formula  case  method  remark  result
[Co(HO<sub>2</sub>)<sub>3</sub>(H<sub>2</sub>O)<sub>3</sub>]⁻ in aqueous solution  octahedral, quartet, ligand bound by 3 O, protonated at O ×3; ligand, in any protonation state: peroxide  B3LYP-D4/C-PCM with no outer waters  -  internuclear distance between the most positively charged H and the O bonded to it 0.969 Å; zero-point vibrational energy (ZPVE) 324.7 kJ/mol; number of atoms directly bonded to the cobalt atom 6
a-SiO<sub>2</sub> with 4.1 surface OH sites per nm²  etch step (*O)2Si(OH)2 + H2O(g) → (*O)Si(OH)3 + *OH (H2O breaking the Si-O back bond, with a neighbouring group of the surface as the proton's relay; once the site has reacted with 1 H2O), at the silicon atom originally bound to oxygen at 1.62, 1.63, 1.63 and 1.64 Å, with the 1.64 Å bond being cleaved, 1.45 nm² slab model  transition-state theory on RPBE//r2SCAN+rVV10  r2SCAN+rVV10 missed its lab check on barriers; one patch of a glass that a learned potential made; one site of one small amorphous model; the surface is metastable, as it has a lower form  base-10 logarithm of the reaction rate in s⁻¹ per unoccupied site, starting from the gaseous reactant at 1 Torr and 250 °C -14.9; base-10 logarithm of the reaction rate in s⁻¹ per unoccupied site, starting from the gaseous reactant at 1 Torr and 600 °C -7.8; common logarithm of the rate coefficient in s⁻¹ for crossing the barrier from the adsorbed state at 25 °C -22.2; common logarithm of the rate coefficient in s⁻¹ for crossing the barrier from the adsorbed state at 250 °C -7.0; common logarithm of the rate coefficient in s⁻¹ for crossing the barrier from the adsorbed state at 600 °C 1.1